Crystal, Symmetry, Case, Functional, Remark, Result
Cs4Pd2Te3Se, C2/m, Cm order with 0% unlike pairs, optPBE-vdW, doubtful: it includes the strain energy of another functional's geometry, configurational energy (Pm ordering taken as zero) 2.368 meV atom⁻¹
tetragonal CoGe2MnY, "I-4m2, no. 119", -, DFT (r2SCAN), -, net magnetic moment μ 0.71 Bohr magnetons per atom
monoclinic As3Pb2Sb3SnZn3, "Cm, no. 8", -, DFT (r2SCAN), -, θ_D from elastic constants 208.5 K
CrPt, Pmma, -, TM, not the ground state; doubtful, cell volume per atom 13.1 Å^3/atom
tetragonal BaPb6Zn, "P4/mmm, no. 123", -, HISS+SOC, -, electronic DOS in a window of about ±0.2 eV centered on the Fermi energy 0.360 states/eV per atom
cubic BaCsH3, "Pm-3m, no. 221", -, SevenNet-0 (machine-learned potential), -, incompressibility 13 GPa
tetragonal AsO4Yb, "I41/amd, no. 141", uniaxially strained by +1.5% along [001], DFT-PBEsol, 4f levels left out, energy difference ΔE with respect to the unstrained lattice 2.296 meV atom⁻¹; uniaxial stress (tension positive) 4.006 GPa
monoclinic AgCuGa2W4, "Pm, no. 6", -, PET-OMat-S (machine-learned potential), -, cell volume per atom 15.9 Å^3/atom
cubic AlRu7, "Fm-3m, no. 225", -, N12, doubtful, electronic DOS in a window of about ±0.2 eV centered on the Fermi energy 1.196 states/eV per atom
Si2HCl5, P21/c, +2.4% uniaxial strain along [001], MS-PBEl, -, calculated bandgap energy 5.49 eV
monoclinic CrO12W3, "Cm, no. 8", under 20 GPa, DFT-PBEsol, -, calculated bandgap energy 1.10 eV
cubic CdLa2S4, "Fd-3m, no. 227", -, WC, -, m_e* 0.24 m_e